DFT results

BeCdGe2As4(110) (Pc, No. 7) by DFT-r2SCAN (remark: may be polar) -> surface formation energy 0.63 J m-2
Sr4CuFe3O12 (Im-3m) by DFT-r2SCAN -> highest magnetic moment on any atom 2.80 μB, magnetization 0.49 T, modulus of the electron spin polarization P(E_F) 9 %, energy advantage of parallel spin alignment over the best alternative arrangement 33 meV per magnetic atom
Y7Ga16Pb (P6/mmm, No. 191) by DFT-r2SCAN -> density ρ 6.34 g/cc, signed distance to the hull of all other phases (positive above) 38 meV atom⁻¹, E_coh 3.85 eV per atom, Fermi-level density of states 0.29 per eV per atom
Zr4MoC5(310) (I4/m, No. 87) by DFT-r2SCAN -> work function 3.57 eV